crystal  symmetry  method  density of states within about 0.4 eV of the Fermi level [states/eV per atom]  shear modulus (Hill average) [GPa]  Young's modulus (Hill average) [GPa]  elastic constant C11 [GPa]  elastic constant C12 [GPa]  elastic constant C13 [GPa]
SrNi4In2  I4/mcm  DFT-PBEsol  0.899  30.25  81.30  128.6  53.54  66.36